When Mo impurity in intermetallic ScAl (space group Pm-3m, #221) (element-rich limits at μ_i = μ_i(pure element) or where a vacancy formation energy reaches zero, other compounds neglected) is calculated with PBEsol on r2SCAN geometries (remark: the same calculation in r2SCAN missed its lab check; this route is in doubt), the activation energy for Sc-vacancy-mediated diffusion at equilibrium under Sc-rich conditions, referenced to the most stable site is 5.10 eV, the Q (V_Al mechanism, equilibrium, Sc-rich, from the most stable site) is 3.50 eV, the Q (V_Sc mechanism, equilibrium, Al-rich, from the most stable site) is 2.30 eV and the activation energy for Al-vacancy-mediated diffusion at equilibrium under Al-rich conditions, referenced to the most stable site is 4.43 eV.
When a C atom (bonded to H, 2 C and Zr; one of 5 alike) of intact adsorbed ZrCp(NMe2)3 on F-covered Si(100)-p(2×1) with all dimers doubly occupied (one F per dimer Si) (surface coverage 0.85 nm⁻²) is calculated with HSE06 ΔSCF on r2SCAN+rVV10 geometries (remark: not checked against measurements; at best metastable, as a reacted form is lower), the carbon 1s core-level binding-energy shift relative to carbon bonded to H, 2 carbon and Zr in gaseous cyclopentadienyltris(dimethylamino)zirconium is 0.86 eV.